DFT results

Within HISS, a Si₂Ge≡Si• centre near the interface of SiO₂ on Si₀.₅Ge₀.₅(001) pseudomorphically strained to Si (0.8 Å into the Si0.5Ge0.5 from interface 2, total charge 0, reaction: Si• + HCl → Si-Cl + H) (remark: one path at one site in one model; the released atom ends up bonded, not free; not checked against measurements) is found to have an E_FS − E_IS of -0.96 eV. a non-defective Si-O bond near the interface of a nitrided SiO₂ layer on Si(001) (0.9 Å into the amorphous SiO2 from interface 1, total charge 0, reaction: among the atoms of Si-O + HF, a step that breaks F-H and forms Si-F and O-H) was studied in RPBE (remark: one path at one site in one model; not checked against measurements), where its E_FS − E_IS equals 1.26 eV. Within HISS, DB_As (back bonds to two Ga) near the interface between Al₂O₃ and (001)-oriented GaAs with As termination (0.7 Å into the GaAs from interface 1, the upper As-terminated (001) face of GaAs against Al2O3, total charge -1, reaction: As-H + H in a bond of the channel → bare As + H2) (remark: one path at one site in one model; the bonds that change differ from those named; the H2 is bound to the site; an end point may not be fully relaxed; the path dips below its end; not checked against measurements) is found to have an E_FS − E_IS of 1.17 eV. Within DFT-r2SCAN, V_O close to the interface of SiO₂ with unstrained Si₀.₂₅Ge₀.₇₅(001) (1.4 Å into the amorphous SiO2 from interface 1, total charge 0, reaction: Si-Si + H2 → Si-H + H-Si) (remark: one path at one site in one model; the reactants have a lower arrangement; the products have a lower arrangement; not checked against measurements) is found to have an E_FS − E_IS of 0.75 eV. O-vacancy defect near the interface between HfO₂ and Si(001) (1.1 Å into the amorphous HfO2 from interface 1, the upper (001) face of Si against HfO2, total charge 0, reaction: the O vacancy + H2 → 2 H on its cations) was studied in HISS (remark: one path at one site in one model; the bonds that change differ from those named; an end point may not be fully relaxed; the path dips below its end; the reactants have a lower arrangement; not checked against measurements), where its E_FS − E_IS equals -0.47 eV. Si dangling bond (Ge, O, Si back bonds) near the interface in HfO₂/SiO₂/Si₀.₅Ge₀.₅(001) strained to match Si (0.7 Å into the Si0.5Ge0.5 from interface 1, the upper (001) face of Si0.5Ge0.5 against SiO2, total charge 0, reaction: among the atoms of Si• + H2S, a step that breaks Ge-Si, Hf-S and S-H and forms Si-H and Si-S) was studied in r²SCAN+rVV10 (remark: one path at one site in one model; not checked against measurements), where its E_FS − E_IS equals 0.06 eV. Within RPBE, an O vacancy near the interface of amorphous ZrO2 on amorphous Al2O3 (5.4 Å into the amorphous ZrO2 from interface 1, total charge 0, reaction: the O vacancy + H2 → 2 H on its cations) (remark: one path at one site in one model; the start was held apart, and is no minimum; the H2 is bound to the site; not checked against measurements) is found to have an E_FS − E_IS of -1.43 eV. Within DFT-r2SCAN, an unsaturated Ga bond with As_2O back-bonds near the interface of Al₂O₃ on cation-terminated In₀.₅Ga₀.₅As(001) (0.5 Å into the In0.5Ga0.5As from interface 2, the lower cation-terminated (001) face of In0.5Ga0.5As against Al2O3, total charge 0, reaction: Ga-F + H2O → Ga-OH + HF) (remark: one path at one site in one model; an end point may not be fully relaxed; the path dips below its start; the path dips below its end; not checked against measurements) is found to have an E_FS − E_IS of -0.13 eV.